Within G0W0+BSE, ordered Sn₀.₅Si₂.₅N₄ (F-43m, No. 216) is found to have a 589 nm refractive index with excitonic contributions included of 2.335. Within HISS, YTi₂Ni₉ (R-3m, No. 166) is found to have a near-Fermi-level density of states (DOS, window half-width ≈ 0.4 eV) of 0.590 states/eV per atom. Within r2SCAN+SOC, Ti₃Nb₂Ru₅ (101) (P4/mmm, No. 123) (thickness t = 9.0 Å) (remark: doubtful: it includes the strain energy of another functional's geometry) is found to have an E_surf of 2.89 J/m2. Within DFT-HSE06, the (11-20) surface of RhCo2Ni (P3m1) (7.7 Å film) is found to have a calculated band-gap energy of 0.00 eV.